HSE06 run on Ag3BiS2Te2 [C2, monoclinic] finished: E_form = -0.1 eV atom⁻¹
PBEsol run on IrSbP [P21/c, monoclinic] finished: lowest zone-centre optic mode frequency (negative when imaginary) = 97.41 1/cm